formula, symmetry, method, magnetization M [μB per atom]
CoFe5Te6, P-3m1, DFT-PBEsol, 0.9